Task: estimate the RPBE//rev-vdW-DF2 result for Al(C₂H₅)₂F adspecies on the Al termination of Ni₂Al₃(10-11) (remark: the same calculation in rev-vdW-DF2 missed its lab check on binding energies).
Answer: harmonic free energy of adsorption at 10 Pa (200 °C) 0.32 eV, harmonic free energy of adsorption at 10 Pa (300 °C) 0.60 eV and harmonic free energy of adsorption at 10 Pa (400 °C) 0.87 eV

Task: estimate the rev-vdW-DF2 result for O₂ adspecies on the Al termination of NiAl(100) (remark: this method missed its lab check on binding energies; some starts fell apart, so it may be short-lived).
Answer: harmonic free energy of adsorption at 10 Pa (200 °C) -2.75 eV, harmonic free energy of adsorption at 10 Pa (300 °C) -2.51 eV and harmonic free energy of adsorption at 10 Pa (400 °C) -2.28 eV

Task: estimate the r2SCAN+rVV10//rev-vdW-DF2 result for IrCp(CO)2 adsorbed on Ir(100) (remark: the same calculation in rev-vdW-DF2 missed its lab check on binding energies; an adsorbate's ring lies on the surface, and has nearly left its metal).
Answer: harmonic free energy of adsorption at 10 Pa (200 °C) -3.83 eV, harmonic free energy of adsorption at 10 Pa (300 °C) -3.52 eV and harmonic free energy of adsorption at 10 Pa (400 °C) -3.22 eV

Q: What does r2SCAN+rVV10//rev-vdW-DF2 give for AlCpI2 adsorbed on Al-terminated D023-ZrAl3(110) (remark: the same calculation in rev-vdW-DF2 missed its lab check on binding energies; some starts fell apart, so it may be short-lived)?
A: The harmonic free energy of adsorption at 10 Pa (200 °C) is -1.05 eV, the harmonic free energy of adsorption at 10 Pa (300 °C) is -0.77 eV and the harmonic free energy of adsorption at 10 Pa (400 °C) is -0.49 eV.

Task: estimate the rev-vdW-DF2 result for NO adsorbed on Al/Ru-terminated RuAl(110) (remark: this method missed its lab check on binding energies).
Answer: harmonic free energy of adsorption at 10 Pa (200 °C) -1.66 eV, harmonic free energy of adsorption at 10 Pa (300 °C) -1.42 eV and harmonic free energy of adsorption at 10 Pa (400 °C) -1.19 eV

Task: estimate the optB88-vdW//rev-vdW-DF2 result for CH₃CH₂CH₂CH₃ adsorbate on Al/Cu-terminated θ-phase CuAl₂(101) (remark: the same calculation in rev-vdW-DF2 missed its lab check on binding energies).
Answer: harmonic free energy of adsorption at 10 Pa (200 °C) 0.67 eV, harmonic free energy of adsorption at 10 Pa (300 °C) 0.89 eV and harmonic free energy of adsorption at 10 Pa (400 °C) 1.10 eV